DFT results

We ran DFT-r2SCAN on an O vacancy near the interface of orthorhombic HfO2(100) on amorphous SiO2 (1.9 Å into the amorphous SiO2 from interface 1, at a site bonded to 2 Si) (remark: one site in one model; a metastable level in HSE06; the defect moves or rebonds away from this site; not converged with the cell's size; the same calculation in HSE06 missed its lab check) and found that its (+2/+1) charge transition level above the VBM of orthorhombic HfO$_2$ is 3.05 eV.